{"compound": "TiN(100) (bare) versus OH-terminated a-SiO2 at 4.1 per nm²", "system": "initial uptake of bis(ethylbenzene)molybdenum after the inhibitor acetylacetone (enol) (100 Pa; a layer with a one-molecule gap in each cell wherever it stays), precursor partial pressure 10 Pa", "method": "transition-state theory on rev-vdW-DF2//r²SCAN+rVV10 (no better than guessing on published processes)", "remark": "this method missed its lab check on sticking probabilities; first steps on ideal surfaces, not a film's selectivity; one patch of a glass that a learned potential made; the limits are for a further step that takes 1 s or no time; the slab has a lower form; this approach missed its lab check on selectivity; uptake on SiO2 is rough; uptake on TiN(100) is rough", "lower bound on log10 of the TiN(100):SiO2 uptake-rate ratio at 150 °C": -17.4, "lower bound on log10 of the TiN(100):SiO2 uptake-rate ratio at 250 °C": -14.1, "lower bound on log10 of the TiN(100):SiO2 uptake-rate ratio at 350 °C": -11.8, "upper end of the estimated range of log10 of the TiN(100)-to-SiO2 uptake rate ratio at 150 °C": -15.0, "upper end of the estimated range of log10 of the TiN(100)-to-SiO2 uptake rate ratio at 250 °C": -9.5, "upper end of the estimated range of log10 of the TiN(100)-to-SiO2 uptake rate ratio at 350 °C": -5.7}